First-principles data

According to PBEsol, trigonal KMgBiCl6 (P312) (under 3 GPa pressure) has a computed band-gap energy of 3.86 eV.
At the LDA level, h-ditungsten trinitride shows an electronic density of states near the Fermi level (within about 0.2 eV) of 0.426 states/eV per atom.
According to HSE06, tetragonal Gd3S2F4 (I4/mmm) (-3% axial strain in the [001] direction) has a computed band-gap energy of 0.00 eV.
According to PBEsol+SOC, orthorhombic TiMnCoPt (Pmmm) has an electronic density of states near the Fermi level (within about 0.2 eV) of 0.976 states/eV per atom, a largest atomic spin magnetic moment of 2.832 μ_B and a largest magnitude of the atomic orbital moment μ_L of 0.051 μ_B.
At the r2SCAN level, tetragonal TiNi6Ge (P4/mmm) shows an incompressibility of 214 GPa.
According to HSE06, tetragonal cadmium diarsenide (I4122) ((100) in-plane biaxial strain of +1.6%) has a computed band-gap energy of 0.77 eV. In experiments on unstrained CdAs2 (I4122), the band gap is 1.0 eV (approximate value, crystalline).
At the r2SCAN level, MgCd3 (Pmmn) shows an electronic density of states near the Fermi level (within about 0.2 eV) of 0.260 states/eV per atom.
According to r2SCAN, trigonal Ca3Au2Zn2Sb4 (P-3m1) has a volume of 25.8 Å^3/atom.
At the HSE06 level, tetragonal Sr4PBiS (I4mm) (under 3 GPa pressure) shows an a of 5.285 Å, a lattice parameter c of 16.42 Å, a D_calc of 4.507 g/cm3, a mean nearest-neighbor separation of 2.870 Å, a smallest first-neighbour distance of sulfur of 2.657 Å and a maximum distance from S to its first-shell neighbors of 3.003 Å.
At the rVV10 level, trigonal zinc titanium nitride (P3m1) shows a computed direct gap E_g,dir of 1.348 eV.
At the HSE06 level, hexagonal LaB4C4 (P-6m2) ((0001) in-plane biaxial strain of +1.2%) shows an electronic density of states near the Fermi level (within about 0.2 eV) of 0.290 states/eV per atom.
According to HSEsol, tetragonal VAg5Zn4 (P4/mmm) has a magnetization M of 0.28 μB per atom.